Relaxed structures from a DFT study of the reaction Cl* + AlMe2* → AlMe2Cl (ligand's removal by a reducing agent's fragment; following AlMe2Cl → AlMe2* + Cl*; the grafted Al is bonded to three Cu of the surface) on bare Cu(111)

They can include metastable forms and reference structures, such as a clean host or a free molecule. Learned potentials proposed many of the starting structures, and made any amorphous part.

A slab (AlC2ClCu64H6), relaxed in r2SCAN+rVV10 with the first 32 atoms held:
74
Lattice="10.07 0 0 -5.035 8.7209 0 0 0 22.5" pbc="T T F"
Cu 0 1.454 6
Cu 2.518 1.454 6
Cu 5.035 1.454 6
Cu 7.553 1.454 6
Cu -1.259 3.634 6
Cu 1.259 3.634 6
Cu 3.776 3.634 6
Cu 6.294 3.634 6
Cu -2.517 5.814 6
Cu 0 5.814 6
Cu 2.517 5.814 6
Cu 5.035 5.814 6
Cu -3.776 7.994 6
Cu -1.259 7.994 6
Cu 1.259 7.994 6
Cu 3.776 7.994 6
Cu 1.259 0.727 8.056
Cu 3.776 0.727 8.056
Cu 6.294 0.727 8.056
Cu 8.811 0.727 8.056
Cu 0 2.907 8.056
Cu 2.517 2.907 8.056
Cu 5.035 2.907 8.056
Cu 7.552 2.907 8.056
Cu -1.259 5.087 8.056
Cu 1.259 5.087 8.056
Cu 3.776 5.087 8.056
Cu 6.294 5.087 8.056
Cu -2.518 7.267 8.056
Cu 0 7.267 8.056
Cu 2.518 7.267 8.056
Cu 5.035 7.267 8.056
Cu 2.506 0.006 10.098
Cu 5.038 0.007 10.109
Cu 7.54 0.008 10.119
Cu 10.062 0.006 10.096
Cu 1.251 2.188 10.09
Cu 3.787 2.176 10.126
Cu 6.286 2.183 10.121
Cu 8.786 2.175 10.124
Cu -2.519 4.364 10.081
Cu -0.007 4.359 10.093
Cu 2.509 4.363 10.092
Cu 5.023 4.363 10.081
Cu -1.272 6.537 10.104
Cu 3.774 6.539 10.098
Cu 6.289 6.547 10.088
Cu 1.253 6.565 10.116
Cu 0.007 1.461 12.129
Cu 2.49 1.461 12.133
Cu 1.248 3.639 12.133
Cu -1.265 3.653 12.141
Cu 3.759 3.654 12.132
Cu 6.293 3.684 12.118
Cu -0.009 5.803 12.118
Cu 2.52 5.804 12.126
Cu -3.79 7.997 12.149
Cu -1.298 7.987 12.098
Cu 3.801 7.978 12.117
Cu 4.98 1.483 12.182
Cu 7.586 1.485 12.192
Cu -2.535 5.814 12.162
Cu 5.036 5.823 12.156
Cu 1.252 7.944 12.185
Cl 6.271 0.717 14.01
Al 6.283 5.074 14.292
H -1.694 6.656 14.714
H 4.307 3.443 14.88
C -2.391 6.044 15.289
C 5.03 4.061 15.417
H -1.8 5.307 15.846
H 4.47 4.766 16.042
H -2.881 6.695 16.023
H 5.598 3.407 16.088

A slab (AlC2ClCu64H6), relaxed in r2SCAN+rVV10 with the first 32 atoms held:
74
Lattice="10.07 0 0 -5.035 8.7209 0 0 0 22.5" pbc="T T F"
Cu 0 1.454 6
Cu 2.518 1.454 6
Cu 5.035 1.454 6
Cu 7.553 1.454 6
Cu -1.259 3.634 6
Cu 1.259 3.634 6
Cu 3.776 3.634 6
Cu 6.294 3.634 6
Cu -2.517 5.814 6
Cu 0 5.814 6
Cu 2.517 5.814 6
Cu 5.035 5.814 6
Cu -3.776 7.994 6
Cu -1.259 7.994 6
Cu 1.259 7.994 6
Cu 3.776 7.994 6
Cu 1.259 0.727 8.056
Cu 3.776 0.727 8.056
Cu 6.294 0.727 8.056
Cu 8.811 0.727 8.056
Cu 0 2.907 8.056
Cu 2.517 2.907 8.056
Cu 5.035 2.907 8.056
Cu 7.552 2.907 8.056
Cu -1.259 5.087 8.056
Cu 1.259 5.087 8.056
Cu 3.776 5.087 8.056
Cu 6.294 5.087 8.056
Cu -2.518 7.267 8.056
Cu 0 7.267 8.056
Cu 2.518 7.267 8.056
Cu 5.035 7.267 8.056
Cu 2.507 0.006 10.099
Cu 5.038 0.008 10.109
Cu 7.54 0.009 10.118
Cu 10.062 0.006 10.097
Cu 1.251 2.188 10.089
Cu 3.787 2.176 10.125
Cu 6.286 2.186 10.126
Cu 8.787 2.176 10.126
Cu -0.007 4.36 10.091
Cu 2.509 4.364 10.09
Cu 5.026 4.363 10.085
Cu 7.549 4.362 10.082
Cu -3.782 6.549 10.082
Cu -1.271 6.539 10.101
Cu 3.773 6.541 10.096
Cu 1.253 6.565 10.117
Cu 0.008 1.461 12.129
Cu 2.49 1.46 12.132
Cu 1.249 3.638 12.13
Cu -1.264 3.656 12.143
Cu 3.757 3.654 12.129
Cu 6.294 3.691 12.137
Cu -2.533 5.812 12.149
Cu -0.011 5.804 12.118
Cu 2.52 5.804 12.125
Cu 5.034 5.826 12.147
Cu -3.789 7.996 12.148
Cu -1.297 7.986 12.101
Cu 3.801 7.978 12.118
Cu 4.98 1.484 12.183
Cu 7.588 1.487 12.193
Cu 1.251 7.943 12.183
Cl 6.274 0.713 14.005
Al 6.28 5.196 14.303
H 4.461 3.37 14.855
H -1.588 6.498 14.883
C -2.594 6.405 15.3
H -3.022 7.414 15.317
C 5.14 4.029 15.398
H 5.773 3.405 16.038
H 4.538 4.666 16.057
H -2.503 6.061 16.336

A slab (AlC2ClCu64H6), relaxed in r2SCAN+rVV10 with the first 32 atoms held:
74
Lattice="10.07 0 0 -5.035 8.7209 0 0 0 22.5" pbc="T T F"
Cu 0 1.454 6
Cu 2.518 1.454 6
Cu 5.035 1.454 6
Cu 7.552 1.454 6
Cu -1.259 3.634 6
Cu 1.259 3.634 6
Cu 3.776 3.634 6
Cu 6.294 3.634 6
Cu -2.518 5.814 6
Cu 0 5.814 6
Cu 2.518 5.814 6
Cu 5.035 5.814 6
Cu -3.776 7.994 6
Cu -1.259 7.994 6
Cu 1.259 7.994 6
Cu 3.776 7.994 6
Cu 1.259 0.727 8.056
Cu 3.776 0.727 8.056
Cu 6.294 0.727 8.056
Cu 8.811 0.727 8.056
Cu 0 2.907 8.056
Cu 2.518 2.907 8.056
Cu 5.035 2.907 8.056
Cu 7.552 2.907 8.056
Cu -1.259 5.087 8.056
Cu 1.259 5.087 8.056
Cu 3.776 5.087 8.056
Cu 6.294 5.087 8.056
Cu -2.518 7.267 8.056
Cu 0 7.267 8.056
Cu 2.518 7.267 8.056
Cu 5.035 7.267 8.056
Cu 2.51 0.005 10.097
Cu 5.035 0.007 10.115
Cu 7.538 0.011 10.12
Cu 10.063 0.006 10.097
Cu 1.25 2.187 10.088
Cu 3.786 2.173 10.121
Cu 6.289 2.183 10.135
Cu 8.787 2.173 10.119
Cu -0.006 4.362 10.086
Cu 2.509 4.362 10.085
Cu 5.037 4.362 10.111
Cu 7.544 4.362 10.068
Cu -1.261 6.542 10.089
Cu 3.767 6.542 10.096
Cu 6.287 6.544 10.091
Cu 1.248 6.559 10.127
Cu 0.006 1.462 12.129
Cu 2.491 1.459 12.131
Cu -1.266 3.647 12.122
Cu 1.253 3.634 12.124
Cu 3.759 3.649 12.124
Cu -2.528 5.824 12.125
Cu -0.025 5.799 12.144
Cu 2.517 5.797 12.128
Cu 5.025 5.831 12.14
Cu -3.784 7.996 12.141
Cu -1.303 7.981 12.113
Cu 3.798 7.983 12.113
Cu 4.98 1.484 12.187
Cu 7.592 1.484 12.216
Cu 6.308 3.688 12.163
Cu 1.252 7.938 12.181
Cl 6.249 0.67 14.014
Al -2.261 4.534 14.284
H 5.346 3.609 14.691
H -0.041 5.717 14.965
C 6.159 4.07 15.257
C -0.689 4.946 15.39
H -0.076 4.045 15.504
H 5.766 5 15.686
H 6.41 3.4 16.086
H -0.996 5.269 16.39

A slab (AlC2ClCu64H6), relaxed in r2SCAN+rVV10 with the first 32 atoms held:
74
Lattice="10.07 0 0 -5.035 8.7209 0 0 0 22.5" pbc="T T F"
Cu 0 1.454 6
Cu 2.518 1.454 6
Cu 5.035 1.454 6
Cu 7.553 1.454 6
Cu -1.259 3.634 6
Cu 1.259 3.634 6
Cu 3.776 3.634 6
Cu 6.294 3.634 6
Cu -2.517 5.814 6
Cu 0 5.814 6
Cu 2.517 5.814 6
Cu 5.035 5.814 6
Cu -3.776 7.994 6
Cu -1.259 7.994 6
Cu 1.259 7.994 6
Cu 3.776 7.994 6
Cu 1.259 0.727 8.056
Cu 3.776 0.727 8.056
Cu 6.294 0.727 8.056
Cu 8.811 0.727 8.056
Cu 0 2.907 8.056
Cu 2.517 2.907 8.056
Cu 5.035 2.907 8.056
Cu 7.552 2.907 8.056
Cu -1.259 5.087 8.056
Cu 1.259 5.087 8.056
Cu 3.776 5.087 8.056
Cu 6.294 5.087 8.056
Cu -2.518 7.267 8.056
Cu 0 7.267 8.056
Cu 2.518 7.267 8.056
Cu 5.035 7.267 8.056
Cu 2.515 0.007 10.099
Cu 5.027 0.01 10.093
Cu 7.553 0.007 10.118
Cu 10.056 0.006 10.117
Cu 1.239 2.176 10.128
Cu 3.766 2.187 10.069
Cu 6.307 2.177 10.112
Cu 8.804 2.173 10.12
Cu -0.003 4.366 10.089
Cu 2.519 4.358 10.087
Cu 5.03 4.364 10.077
Cu 7.532 4.358 10.107
Cu -1.265 6.545 10.096
Cu 1.257 6.542 10.097
Cu 6.282 6.54 10.099
Cu 3.77 6.56 10.124
Cu 2.531 1.46 12.135
Cu 5.014 1.462 12.132
Cu 3.773 3.643 12.131
Cu -1.262 3.675 12.102
Cu 1.26 3.657 12.124
Cu -2.523 5.823 12.131
Cu -0.011 5.819 12.137
Cu 2.501 5.802 12.131
Cu 5.03 5.798 12.142
Cu -3.752 7.979 12.115
Cu -1.265 7.998 12.139
Cu 1.217 7.982 12.114
Cu 0.038 1.486 12.187
Cu 7.493 1.479 12.196
Cu 6.261 3.644 12.169
Cu 3.768 7.943 12.188
Cl 8.83 0.723 14.012
Al 4.921 2.848 14.276
H 7.296 3.992 14.675
H 2.62 1.744 14.899
C 6.476 3.562 15.257
C 3.457 2.211 15.423
H 6.895 2.747 15.859
H 6.116 4.336 15.946
H 3.061 3.057 15.996
H 3.851 1.486 16.144
